Calculated properties

When AgSbF6 (Fm-3m) is calculated with LDA (remark: doubtful: it includes the strain energy of another functional's geometry), the formation energy per atom is -2.1 eV/atom.